Calculated properties

With DFT-r2SCAN, we obtain for ZrRhP (space group Pnma) a Zr 4d projected DOS at the Fermi level (states/eV per Zr atom) of 0.096, a Rh 4d projected DOS at the Fermi level (states/eV per Rh atom) of 0.097 and a P 3p projected DOS at the Fermi level (states/eV per P atom) of 0.027. Calculations on Nb4CrSi3 (space group I4/mcm) with DFT-r2SCAN yield a mean Bader atomic volume of niobium of 14.7 Å^3, a mean Bader atomic volume of chromium of 12.1 Å^3 and a mean Bader atomic volume of silicon of 17.2 Å^3. With DFT-r2SCAN, we obtain for NbCrPd6 (space group P4/mmm) a g(EF) of 0.41 per eV per atom. With DFT-r2SCAN, we obtain for Zr3CSbN (space group P-3m1) a density of states at the Fermi level with spin-orbit coupling of 0.52 per eV per atom. With DFT-r2SCAN, we obtain for Ta4GaAl (space group P4/mcc) a cell volume per atom of 16.9 Å^3/atom. Calculations on La2Rh3ZnAs4 (space group P-4m2) with DFT-r2SCAN yield a volume-normalized absorption cross section of a small nanosphere in water (400–700 nm) of 15 μm²/μm³ and a volume-normalized absorption cross section of a small nanosphere in water (700–1350 nm) of 8.0 μm²/μm³. With DFT-r2SCAN, we obtain for ThZnAsN (space group R-3m) an energy offset between the first and second valence bands of 0.00 eV. With DFT-r2SCAN, we obtain for NbCrFe (space group Amm2) a bulk elastic modulus of 178 GPa. With DFT-r2SCAN, we obtain for RbLi6OsO6 (space group R-3m) an E_hull of 0.0 meV/atom, an atomization energy per atom of 4.38 eV atom⁻¹, a calculated density of 4.92 g/cm³ and a spin-orbit-corrected formation energy per atom of -1.855 eV atom⁻¹. Calculations on MgNi5As2 (space group Immm) with DFT-r2SCAN yield a ΔHf of -0.25 eV atom⁻¹. Calculations on Zr3Te2S4 (space group P3m1) with r2SCAN+rVV10 yield a Zr 4d projected DOS at the Fermi level (states/eV per Zr atom) of 0.24, a Te 5s projected DOS at the Fermi level (states/eV per Te atom) of 0.001, a Te 5p projected DOS at the Fermi level (states/eV per Te atom) of 0.063 and a S 3p projected DOS at the Fermi level (states/eV per S atom) of 0.048. With DFT-r2SCAN, we obtain for Hf4SiC2As (space group P-6m2) an energy width ΔE of the hyperbolic window of 0.00 eV and an average interband ε₂ between 800 and 2500 nm of 28. Calculations on Mg4Pt2InSi (space group P-6m2) with DFT-r2SCAN yield a cell volume per atom of 18.3 Å^3/atom. Calculations on CaLa2MnO6 (space group R-3) with r2SCAN+U yield an elastic modulus c11 of 240 GPa, an elastic modulus c12 of 96.2 GPa, an elastic modulus c13 of 84.2 GPa, an elastic modulus c33 of 234 GPa, an elastic modulus c44 of 47.6 GPa and an elastic modulus c14 of -26.8 GPa. With r2SCAN shifted to the HSE06 gap, we obtain for CsAg(BF4)2 (space group R-3) a threshold energy for direct absorption of 1 per micrometer of 8.88 eV, a calculated absorption threshold measured from the band-gap energy of 2.84 eV, a threshold energy for direct absorption of 10 per micrometer of 9.53 eV, an α at 589 nm (direct transitions only) of 0.00 per μm and an ideal solar cell efficiency for a 0.5 μm thick absorber with direct absorption only of 0.0 %. With DFT-r2SCAN, we obtain for Fe5Ga2Al (space group I4/mmm) a magnetisation μ0M of 1.41 T and a spin polarization at the Fermi level of -39 %.